At the RPBE level, Pd on Si's site in TiSi2 [Fddd] (with a the shortest axis and c the longest) (remark: not checked against measurements) shows a formation energy relative to that of Pd's most stable site (extreme Ti-rich limit, where a native defect costs no energy) of 0.00 eV, a formation energy relative to that of Pd's most stable site (extreme Si-rich limit, where a native defect costs no energy) of 3.82 eV and a formation energy relative to that of Pd's most stable site (chemical potentials midway between their two extremes) of 1.30 eV.

At the DFT-PBEsol level, a Pd atom occupying an Al lattice site in Al$_{3}$Sc [No. 221] (remark: not checked against measurements) shows a formation energy relative to that of Pd's most stable site (extreme Al-rich limit, where a native defect costs no energy) of 0.13 eV, a formation energy relative to that of Pd's most stable site (extreme Sc-rich limit, where a native defect costs no energy) of 0.00 eV and a formation energy relative to that of Pd's most stable site (chemical potentials midway between their two extremes) of 0.00 eV.